Simulation summary

tetragonal SrAu5Al in I-4m2, tetragonal was studied in r2SCAN, where its volume-specific absorption cross-section σ_abs/V of a small sphere in H₂O (400–700 nm) equals 22 μm²/μm³ and its volume-specific absorption cross-section σ_abs/V of a small sphere in H₂O (700–1350 nm) equals 4.4 μm²/μm³. tetragonal CaPd4In3 in P4/mmm, tetragonal was studied in r2SCAN, where its volume-specific absorption cross-section σ_abs/V of a small sphere in H₂O (400–700 nm) equals 27 μm²/μm³ and its volume-specific absorption cross-section σ_abs/V of a small sphere in H₂O (700–1350 nm) equals 7.0 μm²/μm³. rhombohedral BaSrNiZn in R3m, rhombohedral was studied in r2SCAN+rVV10, where its volume-specific absorption cross-section σ_abs/V of a small sphere in H₂O (400–700 nm) equals 32 μm²/μm³ and its volume-specific absorption cross-section σ_abs/V of a small sphere in H₂O (700–1350 nm) equals 7.7 μm²/μm³. monoclinic Co3RuSb8 in P2/m, monoclinic was studied in r2SCAN, where its volume-specific absorption cross-section σ_abs/V of a small sphere in H₂O (400–700 nm) equals 5.8 μm²/μm³ and its volume-specific absorption cross-section σ_abs/V of a small sphere in H₂O (700–1350 nm) equals 2.1 μm²/μm³. rhombohedral Mg3Pd2 in R-3, rhombohedral was studied in r2SCAN, where its volume-specific absorption cross-section σ_abs/V of a small sphere in H₂O (400–700 nm) equals 27 μm²/μm³ and its volume-specific absorption cross-section σ_abs/V of a small sphere in H₂O (700–1350 nm) equals 3.2 μm²/μm³. tetragonal LaScMgZn in P4mm, tetragonal was studied in r2SCAN, where its volume-specific absorption cross-section σ_abs/V of a small sphere in H₂O (400–700 nm) equals 21 μm²/μm³ and its volume-specific absorption cross-section σ_abs/V of a small sphere in H₂O (700–1350 nm) equals 4.8 μm²/μm³. Within r2SCAN, hexagonal Mg3Ag3Sn in P6_3/m, hexagonal is found to have a volume-specific absorption cross-section σ_abs/V of a small sphere in H₂O (400–700 nm) of 10 μm²/μm³ and a volume-specific absorption cross-section σ_abs/V of a small sphere in H₂O (700–1350 nm) of 3.0 μm²/μm³. monoclinic Pt2GeSi2 in P2_1/m, monoclinic was studied in r2SCAN, where its volume-specific absorption cross-section σ_abs/V of a small sphere in H₂O (400–700 nm) equals 15 μm²/μm³ and its volume-specific absorption cross-section σ_abs/V of a small sphere in H₂O (700–1350 nm) equals 5.2 μm²/μm³.